Within PBEsol ΔSCF on r2SCAN+rVV10 geometries, a surface Ru atom (bonded to H and 9 Ru, and to Si of the adsorbate; 0.1 Å above the adsorbate-free surface's top heavy atom; one of 2 alike) beside reacted SiH3 (split into SiH (on Ru) and 2 × H (on Ru)) on pristine Ru(0001) (surface coverage 0.99 nm⁻²) (remark: its lab check passed, but had no case like this; other products may be lower) is found to have a Ru 3d5/2 core-level binding energy relative to E$_{F}$ (calibrated against one experimental peak) of 279.62 eV and a ruthenium 3d5/2 core-electron binding energy shift (ΔCEBE) from the same level in the substrate of -0.37 eV.